Computed values

With band alignment in G0W0 (on r2SCAN's bands), we obtain for a (11-1)-oriented CLaO surface (C2/m) a G0W0 ionization potential of 6.69 eV and a depth of the G0W0 quasiparticle conduction band edge below the vacuum level of 1.57 eV.